Computed values

bare Rh(111), band of the symmetric Rh-C stretch of C bonded to O and three Rh (mixed with the skeletal bend at Rh bonded to C and 9 Rh; motion of the slab's own bonds; one mode per cell) at the reacting site after the step CoCp(CO)2 → Co(C5H5)(CO)* + CO*, 1.0 nm² cell by GGA-PBEsol (remark: such values missed their lab check in r2SCAN+rVV10; the product may have lower forms) -> harmonic frequency 394 cm^-1
clean Au(111), ordered monolayer of the amine C4H11N (R-NH2 → RNH2*, R = butyl), coverage 4.58 molecules nm⁻², 1 per surface cell by BEEF-vdW on rev-vdW-DF2 geometries (remark: this kind of calculation missed its lab check; such changes were mostly too negative; without the herringbone reconstruction) -> change in work function after coating (Δφ) -2.58 eV